Simulation summary

[DFT-r2SCAN] Sr2CaRuO6 (space group #87): D(E) averaged from about 0.4 eV below to about 0.4 eV above E_F = 0.282 states/eV per atom, spin polarization near E_F = 97.41 %, highest phonon frequency at q = 0 for the cell used in the calculation = 753.1 cm⁻¹, largest on-site spin moment = 1.207 Bohr magnetons
[optB88-vdW] W4Si3Ge5 (space group #44): D(E) averaged from about 0.4 eV below to about 0.4 eV above E_F = 0.239 states/eV per atom
[DFT-HSE06] Hf2CrIn (space group #65): D(E) averaged from about 0.4 eV below to about 0.4 eV above E_F = 0.403 states/eV per atom
[DFT (LDA)] CsCl-type PdAl: D(E) averaged from about 0.4 eV below to about 0.4 eV above E_F = 0.309 states/eV per atom
[AM05] Cd3HgSb4As4 (space group #160), under biaxial strain of +1.5% in the (0001) plane: D(E) averaged from about 0.4 eV below to about 0.4 eV above E_F = 0.391 states/eV per atom, mean biaxial stress (tension positive) = 1.132 GPa
[DFT (LDA)] AuAg2 (space group #12): D(E) averaged from about 0.4 eV below to about 0.4 eV above E_F = 0.256 states/eV per atom
[DFT-HSE06] D019 MoRh3 (space group #194): D(E) averaged from about 0.4 eV below to about 0.4 eV above E_F = 0.609 states/eV per atom, highest phonon frequency at q = 0 for the cell used in the calculation = 238.3 cm⁻¹
[DFT-PBEsol] LiNi2Ge (space group Immm): D(E) averaged from about 0.4 eV below to about 0.4 eV above E_F = 0.583 states/eV per atom, highest phonon frequency at q = 0 for the cell used in the calculation = 475.6 cm⁻¹
[optPBE-vdW] ZrV2GaN (space group Cmcm): D(E) averaged from about 0.4 eV below to about 0.4 eV above E_F = 0.806 states/eV per atom, ΔH_mix relative to Zr3GaN (Cmcm) and V3GaN (Cmcm) = 84.01 meV atom⁻¹
[DFT (LDA)] Fe6Co4NiPt (space group #12): D(E) averaged from about 0.4 eV below to about 0.4 eV above E_F = 1.155 states/eV per atom, spin polarization near E_F = -49.58 %, largest on-site spin moment = 2.598 Bohr magnetons
[DFT-HSE06] Ag3Pd5Ni2 (space group Pm): D(E) averaged from about 0.4 eV below to about 0.4 eV above E_F = 0.368 states/eV per atom, spin polarization near E_F = -21.30 %, largest on-site spin moment = 1.446 Bohr magnetons
[DFT-r2SCAN] La4Pt2Zn3Ag3 (space group #42): D(E) averaged from about 0.4 eV below to about 0.4 eV above E_F = 0.667 states/eV per atom
[WC] Rh3Sn (space group #69): D(E) averaged from about 0.4 eV below to about 0.4 eV above E_F = 1.102 states/eV per atom
[DFT (LDA)] MnCu (space group #123): D(E) averaged from about 0.4 eV below to about 0.4 eV above E_F = 0.858 states/eV per atom, largest on-site spin moment = 2.536 Bohr magnetons
[LDA+SOC] Ti3C2Ge MAX phase: D(E) averaged from about 0.4 eV below to about 0.4 eV above E_F = 0.323 states/eV per atom
[DFT-HSE06] Ta2MnVPt4 (space group #65): D(E) averaged from about 0.4 eV below to about 0.4 eV above E_F = 0.446 states/eV per atom, spin polarization near E_F = -40.08 %, shear modulus (VRH average) = 105.0 GPa, E_VRH = 272.8 GPa, highest phonon frequency at q = 0 for the cell used in the calculation = 257.6 cm⁻¹, largest on-site spin moment = 4.012 Bohr magnetons